Simulation summary

m-HfO2, O-site C neighboring an interstitial Li atom (C(O)–Li(i)), most favourable atomic arrangement for each defect charge
functional: r2SCAN
remark: not checked against measurements
lowest eigenvalue of the elastic dipole tensor in charge state -1, with the Fermi level at the VBM (positive for lattice expansion): 5.9 eV
P2 (principal elastic dipole components ordered P1 ≤ P2 ≤ P3, positive = expansive), q = -1, EF = E_VBM: 6.8 eV
elastic dipole tensor, max. principal value (q = -1, EF at VBM, > 0 for expansion): 19.6 eV

4H-SiC, Si-site Pt (Pt(Si)), most favourable atomic arrangement for each defect charge
functional: r2SCAN
remark: the spin is unsure; not checked against measurements
minimum principal component of the elastic dipole tensor for q = 0 (positive = expansive): 4.7 eV
P2 (q = 0), elastic dipole tensor eigenvalue with P1 ≤ P2 ≤ P3 (positive for expansion): 12.3 eV
highest principal component of the elastic dipole tensor, P_max (charge state 0, positive for expansion of the host): 12.7 eV

β-Si3N4 [No. 176], N-site O neighboring a N vacancy (O(N)–V(N)), most stable configuration on the diffusion path
functional: DD-r2SCAN
remark: a rival form or path lies close; the pair may not be bound; not checked against measurements
lowest eigenvalue of the elastic dipole tensor in charge state +2, with the Fermi level at the VBM (positive for lattice expansion): -16.5 eV
P2 (principal elastic dipole components ordered P1 ≤ P2 ≤ P3, positive = expansive), q = +2, EF = E_VBM: -4.9 eV
elastic dipole tensor, max. principal value (q = +2, EF at VBM, > 0 for expansion): 8.8 eV

diamond cubic Si [Fd-3m], C on Si's site next to interstitial N, in its lowest form at each charge
functional: HSE06
minimum principal component of the elastic dipole tensor for q = 0 (positive = expansive): -24.2 eV
P2 (q = 0), elastic dipole tensor eigenvalue with P1 ≤ P2 ≤ P3 (positive for expansion): -12.2 eV
highest principal component of the elastic dipole tensor, P_max (charge state 0, positive for expansion of the host): -1.6 eV

wurtzite AlN [P63mc], Mn on Al's site, in its lowest form at each charge
functional: HSE06
remark: not checked against measurements
lowest eigenvalue of the elastic dipole tensor in charge state -1, with the Fermi level at the VBM (positive for lattice expansion): 2.3 eV
P2 (principal elastic dipole components ordered P1 ≤ P2 ≤ P3, positive = expansive), q = -1, EF = E_VBM: 12.0 eV
elastic dipole tensor, max. principal value (q = -1, EF at VBM, > 0 for expansion): 12.0 eV

monoclinic ZnGaInO4 [No. 10], interstitial H atom neighboring a native O interstitial (H(i)–O(i)), ordered cation arrangement, most stable geometry at each charge q
functional: r2SCAN
remark: not checked against measurements
lowest eigenvalue of the elastic dipole tensor in charge state -1, with the Fermi level at the VBM (positive for lattice expansion): 8.6 eV
P2 (principal elastic dipole components ordered P1 ≤ P2 ≤ P3, positive = expansive), q = -1, EF = E_VBM: 16.9 eV
elastic dipole tensor, max. principal value (q = -1, EF at VBM, > 0 for expansion): 19.2 eV

hexagonal GaN, Ga-site Be (Be(Ga)), most favourable atomic arrangement for each defect charge
functional: DD-r2SCAN
remark: not checked against measurements
minimum principal component of the elastic dipole tensor for q = 0 (positive = expansive): -5.6 eV
P2 (q = 0), elastic dipole tensor eigenvalue with P1 ≤ P2 ≤ P3 (positive for expansion): -5.6 eV
highest principal component of the elastic dipole tensor, P_max (charge state 0, positive for expansion of the host): -1.2 eV

α-quartz SiO2 [P3221], As on Si's site next to a vacancy of O, in its lowest form at each charge
functional: HSEsol
remark: not checked against measurements
lowest eigenvalue of the elastic dipole tensor in charge state -1, with the Fermi level at the VBM (positive for lattice expansion): -3.6 eV
P2 (principal elastic dipole components ordered P1 ≤ P2 ≤ P3, positive = expansive), q = -1, EF = E_VBM: 0.6 eV
elastic dipole tensor, max. principal value (q = -1, EF at VBM, > 0 for expansion): 5.3 eV

C [Fd-3m], Al on C's site next to interstitial H, in its lowest form at each charge
functional: HSE06
minimum principal component of the elastic dipole tensor for q = 0 (positive = expansive): 25.2 eV
P2 (q = 0), elastic dipole tensor eigenvalue with P1 ≤ P2 ≤ P3 (positive for expansion): 39.8 eV
highest principal component of the elastic dipole tensor, P_max (charge state 0, positive for expansion of the host): 41.6 eV

wurtzite ZnO [P63mc], Si on Zn's site next to a vacancy of Zn, in the lowest form on its migration path
functional: r2SCAN
remark: a rival form or path lies close; not checked against measurements
minimum principal component of the elastic dipole tensor for q = 0 (positive = expansive): -4.6 eV
P2 (q = 0), elastic dipole tensor eigenvalue with P1 ≤ P2 ≤ P3 (positive for expansion): -3.7 eV
highest principal component of the elastic dipole tensor, P_max (charge state 0, positive for expansion of the host): -1.2 eV

alpha-Al2O3 [R-3c], interstitial Na, in the lowest form on its migration path
functional: HSE06
remark: not checked against measurements
lowest eigenvalue of the elastic dipole tensor in charge state +1, with the Fermi level at the VBM (positive for lattice expansion): 8.5 eV
P2 (principal elastic dipole components ordered P1 ≤ P2 ≤ P3, positive = expansive), q = +1, EF = E_VBM: 8.5 eV
elastic dipole tensor, max. principal value (q = +1, EF at VBM, > 0 for expansion): 29.9 eV